DFT results

Crystal; Symmetry; experiment; Method; Remark; Formation energy from the elements [eV/atom]
hexagonal Al5Co2; P6_3/mmc, no. 194; formation enthalpy = -70 kcal/mol (298 K); r2SCAN meta-GGA; -; -0.4
orthorhombic W3VNb4; Cmmm, no. 65; -; MACE-MPA-0 (machine-learned potential); -; 0.0
trigonal Nb3S4; P-3m1, no. 164; -; r2SCAN+D3(BJ); -; -1.3
monoclinic SnGaBa2As; P2_1/m, no. 11; -; HSE06 hybrid DFT; doubtful: it includes the strain energy of another functional's geometry; -0.9
tetragonal LaBaS2F; P4/nmm, no. 129; -; r2SCAN+SOC; -; -3.0
hexagonal AlPt3Y2; P6_3/mmc, no. 194; -; GAM; doubtful: it includes the strain energy of another functional's geometry; -0.9
orthorhombic Ru5V7; Cmmm, no. 65; -; DFT (PBEsol); -; -0.3
trigonal Zn3Se2Te; P31m, no. 157; -; MACE-MPA-0 (machine-learned potential); -; -0.6
trigonal BiFr2F6; P-3m1, no. 164; -; PET-MAD-S 1.6 (machine-learned potential); -; -2.8
monoclinic GaMg2Ba2; C2/c, no. 15; -; HSE06 hybrid DFT; doubtful: it includes the strain energy of another functional's geometry; -0.2
monoclinic HfCu2Se3; P2_1/m, no. 11; -; r2SCAN+D3(BJ); -; -0.8
Ti4WGe3; I4/mcm; -; r2SCAN meta-GGA; -; -0.6
tetragonal CuIr2Nb; I4/mmm, no. 139; -; PET-OMat-S (machine-learned potential); -; -0.4
Ga5P2AsSb2; Imm2; -; r2SCAN meta-GGA; -; -0.3
monoclinic ordered Hf0.5Zr0.25Ti0.25Te2; C2/m, no. 12; -; N12; doubtful: it includes the strain energy of another functional's geometry; -0.8
monoclinic GaAlIn4Te2Se4; Cm, no. 8; -; rev-vdW-DF2; -; -0.4